DFT results

Within r2SCAN, La3Ru2Pd in P4/mmm is found to have a shear modulus of 19.2 GPa, a Young's modulus of 53.7 GPa, a Poisson ratio of 0.40, a density of 8.71 g/cm³, a hydrostatic bulk modulus of 86.7 GPa and a universal anisotropy index of 2.0.
Within r2SCAN+rVV10, C20H6F8N6O6 in P-1 is found to have a shear modulus of 6.2 GPa, a Young's modulus of 16.3 GPa, a Poisson ratio of 0.30, a density of 1.98 g/cm³, a hydrostatic bulk modulus of 12.5 GPa and a universal anisotropy index of 2.4.
Within r2SCAN, MgNi9Sb2 in P4/mmm is found to have a shear modulus of 85.2 GPa, a Young's modulus of 220 GPa, a Poisson ratio of 0.29, a density of 8.97 g/cm³, a hydrostatic bulk modulus of 173 GPa and a universal anisotropy index of 0.32.
SrSc4Zn5 in P4/mmm was studied in r2SCAN, where its shear modulus equals 41.6 GPa, its Young's modulus equals 103 GPa, its Poisson ratio equals 0.24, its density equals 4.91 g/cm³, its hydrostatic bulk modulus equals 66.8 GPa and its universal anisotropy index equals 0.83.
Within r2SCAN+rVV10, Ba3SbO in Pm-3m is found to have a shear modulus of 26.0 GPa, a Young's modulus of 65.7 GPa, a Poisson ratio of 0.26, a density of 5.89 g/cm³, a hydrostatic bulk modulus of 46.5 GPa and a universal anisotropy index of 0.04.
Sr4CaF10 in I4/m was studied in r2SCAN, where its shear modulus equals 36.2 GPa, its Young's modulus equals 93.8 GPa, its Poisson ratio equals 0.30, its density equals 4.12 g/cm³, its hydrostatic bulk modulus equals 76.8 GPa and its universal anisotropy index equals 0.10.
Within r2SCAN, Ti3IrAl2N in Fd-3m is found to have a shear modulus of 119 GPa, a Young's modulus of 298 GPa, a Poisson ratio of 0.25, a density of 7.10 g/cm³, a hydrostatic bulk modulus of 196 GPa and a universal anisotropy index of 0.04.
Within r2SCAN+U, BaNiTeO6 in P312 is found to have a shear modulus of 47.7 GPa, a Young's modulus of 124 GPa, a Poisson ratio of 0.30, a density of 5.40 g/cm³, a hydrostatic bulk modulus of 102 GPa and a universal anisotropy index of 0.99.
Within r2SCAN, Y3Ga2 in P4/mbm is found to have a shear modulus of 40.1 GPa, a Young's modulus of 99.9 GPa, a Poisson ratio of 0.24, a density of 5.31 g/cm³, a hydrostatic bulk modulus of 65.2 GPa and a universal anisotropy index of 0.63.
Within r2SCAN+U, CuNi2GeO6 in R3 is found to have a shear modulus of 82.8 GPa, a Young's modulus of 219 GPa, a Poisson ratio of 0.32, a density of 6.16 g/cm³, a hydrostatic bulk modulus of 208 GPa and a universal anisotropy index of 0.16.
Within r2SCAN+rVV10, SeO2 in P212121 is found to have a shear modulus of 20.3 GPa, a Young's modulus of 48.1 GPa, a Poisson ratio of 0.18, a density of 4.29 g/cm³, a hydrostatic bulk modulus of 23.4 GPa and a universal anisotropy index of 1.7. As measured, SeO2 (downeyite, P42/mbc) has a density of 4.15 g/cm³.
La2Mg4CoPt in Amm2 was studied in r2SCAN, where its shear modulus equals 27.4 GPa, its Young's modulus equals 70.3 GPa, its Poisson ratio equals 0.28, its density equals 5.57 g/cm³, its hydrostatic bulk modulus equals 53.6 GPa and its universal anisotropy index equals 1.2.